First-principles data

Measurements on unstrained La2O3 (P-3m1) find an electronic permittivity of 4 (refractive index squared) and a refractive index of 2. We ran DFT-r2SCAN on hexagonal La2O3 [P-3m1] (+0.75% uniaxial strain along [1-100]) and found that its lowest optical phonon frequency at Γ (imaginary shown as negative) is 101.9 cm^-1, its ⟨ε_∞⟩ is 4.452 and its mean long-wavelength refractive index is 2.110.

We ran DFT-HSE06 on Sn2Ru [I4/mcm] (-1% isotropic strain within the (110) plane) and found that its lowest optical phonon frequency at Γ (imaginary shown as negative) is 85.25 cm^-1.

We ran DFT-r2SCAN on SrSbAsO6 [P312] and found that its lowest optical phonon frequency at Γ (imaginary shown as negative) is 127.7 cm^-1, its direction-averaged lattice contribution to the thermal conductivity at 300 K is 9.540 W m⁻¹ K⁻¹, its κ_L perpendicular to c at 300 K is 11.69 W m⁻¹ K⁻¹, its phonon thermal conductivity along the c-axis at 300 K is 5.237 W m⁻¹ K⁻¹ and its average lattice thermal conductivity of the isotopically pure crystal at 300 K is 9.587 W m⁻¹ K⁻¹.

When NbRh7 [Fm-3m] is calculated with DFT-HSE06, the lowest optical phonon frequency at Γ (imaginary shown as negative) is 110.3 cm^-1.

We ran DFT-PBEsol on AuAgPt2Zr8 [I4/mmm] and found that its lowest optical phonon frequency at Γ (imaginary shown as negative) is 41.72 cm^-1.

We ran r2SCAN+D3(BJ) on Ba2ZnO3 [Immm] and found that its lowest optical phonon frequency at Γ (imaginary shown as negative) is -206.1 cm^-1, its ⟨ε_∞⟩ is 4.513 and its mean long-wavelength refractive index is 2.124.

We ran DFT-PBEsol on CaIrRhO6 [P312] and found that its lowest optical phonon frequency at Γ (imaginary shown as negative) is 156.7 cm^-1.

When Au3Pt [Pm-3m] (fixed PtPd3 cell) is calculated with DFT-r2SCAN, the lowest optical phonon frequency at Γ (imaginary shown as negative) is 126.1 cm^-1, the λ is 0.101 and the mean free path of electrons at 300 K is 47.51 nm.

When PdBaSb [P-6m2] is calculated with DFT-PBEsol, the lowest optical phonon frequency at Γ (imaginary shown as negative) is 68.93 cm^-1 and the mean free path of electrons at 300 K is 5.481 nm.

We ran r2SCAN+D3(BJ) on LaF2I [R-3m] and found that its lowest optical phonon frequency at Γ (imaginary shown as negative) is 39.85 cm^-1.

We ran DFT-r2SCAN on GeSi2C3 [P3m1] (on the lattice of TiSi2C3) and found that its lowest optical phonon frequency at Γ (imaginary shown as negative) is 117.5 cm^-1, its ⟨ε_∞⟩ is 7.035, its mean long-wavelength refractive index is 2.652 and its optical birefringence (extraordinary minus ordinary) is 0.070.

When Zn6Au2CuNb3 [Cmmm] (under uniaxial strain of -3.6% in the [010] direction) is calculated with DFT-r2SCAN, the lowest optical phonon frequency at Γ (imaginary shown as negative) is 43.04 cm^-1.

When ZnNaRbS2 [C2/c] is calculated with BEEF-vdW, the lowest optical phonon frequency at Γ (imaginary shown as negative) is 41.85 cm^-1.

When In2Y2BN5 [R-3m] is calculated with PET-OMAD-S (machine-learned potential), the lowest optical phonon frequency at Γ (imaginary shown as negative) is -496.8 cm^-1.

When Al2Co3Nb [P4/mmm] (under 5 GPa pressure) is calculated with SevenNet-0 (machine-learned potential), the lowest optical phonon frequency at Γ (imaginary shown as negative) is 85.14 cm^-1.

We ran DFT (LDA) on Rh2BaO6 [P-31m] and found that its lowest optical phonon frequency at Γ (imaginary shown as negative) is 85.59 cm^-1.